Computed values

migration of O vacancies along the (100) twin boundary in the monoclinic phase of ZrO2, charge state q = 0 / hybrid DFT (HSE06) (remark: the same calculation in r2SCAN missed its lab check; a carrier is delocalized, so it depends on the cell's size; not relaxed in its magnetic state) / migration barrier in the easiest direction minus the bulk's: -0.15 eV / migration barrier in the easiest direction minus the bulk's, plus the segregation energy: -0.12 eV
monoclinic-phase (P21/c) Hf0.5Zr0.5O2 (001) capacitor with shorted O-terminated RuO2(100) top and bottom electrodes, 8 cation planes thick, ordered alloy, clamped to the polar phase's lattice, twofold axis a along the polar phase's long axis, rutile RuO2 strained to fit the film, abrupt single-domain model / r²SCAN+rVV10 (remark: the same calculation in HSE06 missed its lab check) / electron barrier (mean of both interfaces): 2.79 eV / hole barrier (mean of both interfaces): 1.56 eV
Sb substituting for the C atom at a dangling-bond site (three Si back bonds) near the interface between SiO2 and the polar faces of 4H-SiC, in the 4H-SiC, 1.0 Å away from interface 2 with SiO2, C face (000-1) / hybrid DFT (HSE06) (remark: one site in one model; one charge is only metastable; its depth differs with its charge; this method missed its lab check) / transition level above valence band of 4H-SiC (+2/+1): -0.11 eV
polar o-ZrO2 co-doped with cation-site Al (6.25%) and anion-site Cl (3.12%), σ = 0, Zr30Al2O62Cl2 SQS (one configuration), homogeneous P reversal through Pbcm, O anions traversing the metal planes / DFT (PBEsol) (remark: not checked against measurements) / switching barrier: 123.2 meV per formula unit / energy of the reversed state relative to the start, with the dopants left in place: 0.3 meV per formula unit / spontaneous polarization (half the charge switched along c): 73.0 μC/cm²
the reaction CH2CCH2* → CH2CCH* + H* on Mo/Si-terminated tetragonal MoSi2(110) / rev-vdW-DF2 (remark: this method missed its lab check) / activation barrier from the adsorbed reactant: 0.60 eV / energy of the transition state relative to the gas-phase reactant: -1.84 eV
GaP (F-43m) with Ge on 3.12% of the P sites (7.7×10²⁰ cm⁻³), periodic array of neutral dopants, at the undoped r2SCAN lattice, no spin-orbit coupling / DFT (r2SCAN) (remark: not checked against measurements) / Fermi level below the valence band edge (undoped host with as many holes in jellium): 0.215 eV
dissociation of adsorbed H2 into 2 adsorbed H on Al-terminated Al3Ta(110) precovered with I at 6.5 atoms/nm², surface cell area 1.4 nm² / RPBE//rev-vdW-DF2 (remark: the surface itself rearranges; the layer rearranges into a lower form than its reference; the layer has a lower arrangement that the search missed; the layer rearranges into a higher form than its reference, and a lower one may exist; the saddle is mainly another motion than the bond's breaking) / reverse activation barrier from the separately adsorbed products: 0.95 eV
Cl diffusion along the Σ5 (001) twist grain boundary in fcc Ir / DFT (PBEsol) (remark: the same calculation in r2SCAN missed its lab check; may depend on the cell's width) / activation energy in the easiest direction minus the bulk's: -1.11 eV / activation energy in the easiest direction minus the bulk's, plus the segregation energy: -3.04 eV
anatase-based superlattice with TiO2 and GeO2 layers parallel to the (100) plane, 2 and 1 cation planes in turn, stress-free, space group Imma / DD-PBE0 on r²SCAN+rVV10 geometries (remark: not checked against measurements) / computed band gap: 4.09 eV
heavily doped InGaZnO4 (R3m) in which 3.1×10²¹ boron atoms per cm³ replace 25% of the zinc atoms, crystal with separate Ga and Zn layers, neutral dopants in a periodic supercell, undoped r2SCAN lattice parameters, Cs site symmetry, without SOC / LAK on r²SCAN geometries (remark: not checked against measurements; the host is distorted throughout the cell; another form is close in energy, and other methods may prefer it) / number of free electrons per dopant: 1
Bi_6 on W(110)-(2×1)-O (0.5 ML, threefold hollow sites), putative global minimum, unreacted with the surface / r²SCAN+rVV10 (remark: this method missed its lab check; the flat form isn't level) / binding energy per atom against isolated adatoms (positive if bound): -0.16 eV / energy to detach one atom as an isolated adatom: 0.04 eV / binding energy per atom against free atoms (positive if bound): 2.84 eV / energy to split into adsorbed clusters of 3 and 3 atoms: -0.73 eV
AlH(CH3)2Cl/Ni2Al3(10-11) (Al-terminated) / rev-vdW-DF2 / shortest bond from adsorbate Cl to surface Al: 2.40 Å / shortest bond from adsorbate H to surface Al: 1.70 Å / Al-C bond length within the adsorbate: 1.96 Å / Al-Cl bond length within the adsorbate: 2.31 Å / Al-H bond length within the adsorbate: 1.70 Å
the aqueous cleavage of the Si-H bond of SiH(SiH3)2-H (a cluster model of silicon) by F⁻, 6 further explicit waters, etchant at 1 mol/L, associative path / ωB97M-V/C-PCM//B3LYP-D4 (remark: this method missed its lab check) / Gibbs energy barrier at 25 °C (largest rise from the reactants or any minimum reached first): 108.5 kJ/mol / log10 of the Eyring rate per bond in s⁻¹ (25 °C, 1 mol/L of etchant): -6.2
macedonite (lead titanium oxide), Ce substituting for Ti / DFT (r2SCAN) / unpaired electrons (charge +2): 0.0 / unpaired electrons (charge 0): 0.0 / unpaired electrons (charge -1): 1 / local moment on the Ce atom (charge -1, in its PAW sphere): 0.69 μB
ordered Hf0.5Zr0.5O2 in Pc, F substituting for O neighboring Sr substituting for Hf, polar orthorhombic phase, Hf and Zr in alternate (001) planes, charge 0, spin 1/2, on the O site with 2 Hf and 1 Zr at a mean 2.11 Å, about C1 symmetry, nucleus: Sr with 1 F at 2.25 Å and 7 O at 2.31 to 3.13 Å, part of the defect, 4.67 Å from the atom with the most spin / hybrid DFT (HSE06) (remark: this charge is never the stable one; the defect's images may have set the spin's place) / net f spin on the atom (in its PAW sphere): 0.001 electrons
monoclinic gallia, Be substituting for Ga neighboring C substituting for O, ground-state structure at each charge state q / hybrid DFT (HSE06) (remark: the pair may not be bound; not checked against measurements) / lowest principal value of the elastic dipole (positive if it expands the crystal) (charge -1, Fermi level at the valence band top): -13.6 eV / middle principal value of the elastic dipole (positive if it expands the crystal) (charge -1, Fermi level at the valence band top): 2.5 eV / highest principal value of the elastic dipole (positive if it expands the crystal) (charge -1, Fermi level at the valence band top): 4.4 eV